Computed values

ottemannite ditin trisulfide (Pnma), +2% biaxial strain parallel to (010) by rVV10 (remark: without LO-TO splitting) -> maximum zone-center phonon frequency (no LO-TO splitting) 290 cm^-1